Computed values

(1 1 0)-oriented cubic RhRuZrMg surface (F-43m, No. 216), 4.5 Å thick layer | r2SCAN+D3(BJ)-ATM | work function Φ: 4.21 eV
(10-10)-oriented hexagonal V₂HfB₆ surface (P6/mmm, No. 191), 18.2 Å thick layer | SevenNet-l3i5 (machine-learned potential) | γ_surf: 2.83 J/m^2
CuAsSe (Pnma), (100) surface, 5.8 Å film | hybrid DFT (HSE06) | IP: 4.86 eV
tetragonal Fe₃RuSr₄O₁₂ (P4/mmm, No. 123), neutral Fe vacancy defect (site 1 of 3), 40-atom supercell | DFT-PBEsol | largest single-site spin moment (m_max): 2.451 Bohr magnetons
(0 1 0)-oriented orthorhombic Au₄TiMg surface (Cmmm, No. 65), 17.2 Å thick layer | MS-PBEl | density of electronic states g(E) within roughly 0.2 eV on either side of the Fermi level: 0.539 states/eV per atom
(1 0 0)-oriented tetragonal Rh₂SrSiAs surface (I4mm, No. 107), 4.1 Å thick layer | DFT (r2SCAN) (remark: doubtful) | density of electronic states g(E) within roughly 0.2 eV on either side of the Fermi level: 0.481 states/eV per atom
monoclinic AlIn₅N₃As₃ (Cm, No. 8) | HISS | density of electronic states g(E) within roughly 0.4 eV on either side of the Fermi level: 0.031 states/eV per atom
(0 1 0)-oriented monoclinic Hg₂SnCs₂Te₄ surface (C2/m, No. 12), 9.4 Å thick layer | DFT-PBEsol | CBM depth below vacuum: 3.32 eV
scheelite-type calcium molybdenum oxide, Lu dopant on a Mo site, 12.5% Lu doping | SOGGA11 | total magnetic moment per cell: 3 Bohr magnetons | largest single-site spin moment (m_max): 0.495 Bohr magnetons
4Hb-tantalum(IV) sulfide (P6₃/mmc, No. 194) | TM | density of electronic states g(E) within roughly 0.4 eV on either side of the Fermi level: 0.517 states/eV per atom
tetragonal Cd₄BeSe₄S (I-4, No. 82) | DFT (r2SCAN) | formation energy: -0.78 eV per atom
ScRuPtSn (I-4m2), (100) surface, 8.6 Å film | vdW-DF3-opt1 | work function Φ: 4.17 eV
orthorhombic ZrHfSi₂ (Amm2, No. 38), Ga dopant on a Si site (next to 4 Hf, 2 Si and 3 Zr), substituted fraction x = 1/12 | SevenNet-l3i5 (machine-learned potential) | substitution energy E_sub: 0.38 eV
Sn2Se3Te (Cc) | rev-vdW-DF2 | average distance from Sn to its 6 nearest neighbors: 2.818 Å
FeWO4Cl (P4/nmm), neutral Cl interstitial, 28-atom cell, from the pure elements | rVV10 (remark: not the ground state) | ΔEf: 1.44 eV
Ti4C2GeSn (P-6m2), (11-20) surface, 7.8 Å film | DFT (r2SCAN) | density of electronic states g(E) within roughly 0.2 eV on either side of the Fermi level: 0.502 states/eV per atom
rhombohedral TlAgLi₂Cl₆ (R3, No. 146), In dopant on a Tl site, substituted fraction x = 1/4 | r2SCAN+D3(BJ)-ATM | substitution energy E_sub: -2.04 eV
(1 1 0)-oriented tetragonal AuPt₂ surface (I4/mmm, No. 139), 4.0 Å thick layer | HSEsol | calculated electronic band gap: 0.00 eV
SnSSe (C2/c), sheet, 2 layers | r2SCAN+D3(BJ) | calculated lowest direct bandgap: 1.501 eV
(1 0 1)-oriented tetragonal Ag₃Pt₂ surface (I4/mmm, No. 139), 8.3 Å thick layer | DFT (r2SCAN) | density of electronic states g(E) within roughly 0.2 eV on either side of the Fermi level: 0.490 states/eV per atom
Ni₃Mg₂Si Laves phase, neutral Ni antisite on the Si site, relative to the pure elements, supercell of 24 atoms | r2SCAN+rVV10 | ΔEf: 2.00 eV
orthorhombic Bi₂Rh₂Y (Pmmn, No. 59), neutral Bi vacancy defect (10-fold site), 30-atom supercell | MS1 | density of electronic states g(E) within roughly 0.4 eV on either side of the Fermi level: 0.567 states/eV per atom
AuO (I41/a), (110) surface, 12.0 Å film | DFT (r2SCAN) | calculated electronic band gap: 0.00 eV
Bi2STeI2 (Pm), sheet, 2 layers | DFT (LDA) | electron effective mass: 0.22 m_0